Relaxed structures from a DFT study of C on O's site next to Y on Hf's site in HfO2 (P21/c); on the O site with 3 Hf at a mean 2.08 Å

They can include metastable forms, forms that only their symmetry keeps from distorting, and reference structures, such as a clean host or a free molecule. Many lattices were held, and may come from another functional. Learned potentials proposed many of the starting structures, and made any amorphous part.

A supercell with the defect (1 C, 47 Hf, 95 O and 1 Y atoms, net moment 1 μB), relaxed in HSE06:
144
Lattice="-4.2489 10.3633 -5.2169 4.2489 10.3633 5.2169 11.0918 -5.1816 -5.2374" pbc="T T T"
Hf 7.54 5.261 -8.977
O 6.155 6.495 -7.879
O 6.618 3.833 -7.689
O 6.635 9.05 -7.721
O 8.723 6.423 -7.495
O 8.48 0.909 -7.053
O 3.354 6.048 -7.021
O 8.466 11.253 -7.035
Hf 5.064 10.158 -6.761
Hf 5.047 4.964 -6.718
Hf 7.293 2.375 -6.3
Hf 2.186 7.562 -6.3
Hf 7.264 7.619 -6.322
O 9.025 -1.728 -6.03
O 3.893 3.456 -6.002
O 8.949 3.607 -6.02
O -1.192 8.614 -6.025
O 3.911 8.646 -6.021
O 8.985 8.697 -6.024
O 10.84 1.305 -5.369
O 10.852 6.436 -5.383
O 10.771 -4.014 -5.286
O 5.74 1.257 -5.337
O 0.633 6.433 -5.33
O 5.736 6.446 -5.324
O 0.646 11.637 -5.315
O 5.734 11.603 -5.342
O 10.84 11.604 -5.346
O 6.195 3.928 -5.098
O 1.108 9.107 -5.098
O 6.234 9.079 -5.123
O 8.126 6.765 -4.61
O 8.064 1.719 -4.452
O 2.939 6.896 -4.411
O 2.962 12.084 -4.428
O 8.029 12.059 -4.437
Hf 9.763 2.833 -4.166
Hf 9.767 7.978 -4.18
Hf 9.714 13.125 -4.162
Hf 9.766 -2.377 -4.136
Hf 4.638 2.802 -4.12
Hf -0.485 7.989 -4.146
Hf 4.642 7.974 -4.133
Hf 4.668 13.175 -4.138
Hf -0.34 13.246 -4.049
Hf 6.872 0.22 -3.703
Hf 11.991 0.247 -3.709
Hf 1.747 5.391 -3.684
Hf 6.873 5.391 -3.709
Hf 11.98 5.401 -3.726
Hf 1.799 10.588 -3.707
Hf 6.865 10.562 -3.694
Hf 11.975 10.571 -3.712
Hf 6.878 15.763 -3.706
C -2.206 12.107 -3.626
O 8.58 -0.875 -3.418
O 3.456 4.285 -3.37
O 8.565 4.283 -3.395
O 8.56 9.433 -3.409
O -1.697 9.454 -3.4
O 3.495 9.489 -3.414
O 3.505 14.673 -3.403
O 8.602 14.675 -3.417
O 10.416 6.518 -2.762
O 5.31 1.334 -2.723
O 10.409 1.353 -2.746
O 0.194 6.545 -2.725
O 5.319 6.515 -2.725
O 0.297 11.702 -2.708
O 5.317 11.691 -2.731
O 10.403 11.69 -2.737
O 5.316 16.879 -2.73
O 5.809 -1.336 -2.505
O 0.613 3.914 -2.547
O 5.788 3.85 -2.504
O 10.891 3.856 -2.53
O 5.795 9.024 -2.505
O 10.891 9.028 -2.512
O 0.662 9.052 -2.499
O 0.707 14.233 -2.473
O 5.807 14.202 -2.501
O 7.65 6.104 -1.869
O 2.511 0.769 -1.774
O 7.62 0.888 -1.829
O 2.495 6.033 -1.789
O 12.712 6.047 -1.836
O 2.546 11.238 -1.804
O 7.624 11.235 -1.828
O 2.532 16.417 -1.813
Hf -0.841 10.143 -1.581
Hf 4.226 -0.216 -1.524
Hf -0.913 4.983 -1.524
Hf 4.231 4.957 -1.5
Hf 9.334 4.971 -1.546
Hf 4.237 10.149 -1.518
Hf 9.331 10.136 -1.537
Hf 4.243 15.324 -1.524
Hf -0.906 15.352 -1.523
Y 1.313 2.418 -1.054
Hf 6.448 2.394 -1.086
Hf 11.527 2.38 -1.111
Hf 1.337 7.556 -1.089
Hf 6.447 7.563 -1.09
Hf 11.559 7.557 -1.104
Hf 1.362 12.733 -1.073
Hf 6.436 12.726 -1.08
Hf 1.334 17.902 -1.095
O 8.18 3.469 -0.807
O 13.236 3.458 -0.819
O 3.055 8.643 -0.813
O 8.158 8.654 -0.799
O 3.058 13.834 -0.79
O 3.168 3.458 -0.677
O 9.997 6.437 -0.135
O 4.877 6.457 -0.111
O 4.883 11.621 -0.121
O 10.48 3.925 0.101
O 5.493 3.982 0.103
O 0.23 9.12 0.083
O 5.363 9.108 0.113
O 10.474 9.111 0.096
O 0.225 14.273 0.115
O 5.368 14.283 0.106
O 0.203 19.385 0.073
O 0.168 4.001 0.163
O 2.055 6.931 0.797
O 7.213 6.894 0.774
O 12.289 6.909 0.797
O 2.065 12.082 0.8
O 7.182 12.071 0.813
O 2.067 17.238 0.784
Hf 3.794 7.989 1.077
Hf 8.921 7.995 1.076
Hf 3.791 13.171 1.096
Hf 6.051 5.424 1.524
Hf 6.015 10.568 1.555
O 2.671 4.42 1.798
O 2.589 9.478 1.796
O 7.745 9.474 1.8
O 2.564 14.654 1.822
O 4.463 6.525 2.5
O 4.397 11.657 2.453
O 4.911 9.015 2.711
Hf 3.333 10.136 3.664
